Computed values

When a TiAl3(001) (I4/mmm)/Ag(100) (Fm-3m) junction is calculated with r²SCAN+rVV10, the work of separation is 2.62 J/m², the shortest distance across is 2.63 Å and the contact potential is -0.01 eV. When a LaRh(010) (Cmcm)/Sr2Ge(001) (Pnma) junction is calculated with r²SCAN+rVV10 (remark: this method failed a lab check: work of separation), the work of separation is 0.91 J/m². We ran DFT (r2SCAN) on interstitial F at the NiSi0.5Ge0.5(10-1)/Si0.5Ge0.5(111) interface (at a coverage of 1.88 × 10¹⁴ atoms cm⁻²) (remark: another sort of site lies lower; the Fermi level reaches a band edge; a lone dopant may differ; an idealized interface; this method failed its lab check) and found that its electron barrier is 0.60 eV and its hole barrier is 0.00 eV. We ran r²SCAN+rVV10 on Fm-3m Ba2MgWO6(110) on Ia-3 La2O3(110) and found that its work of separation is 1.24 J/m², its shortest distance across is 2.01 Å and its interface dipole is 1.13 eV.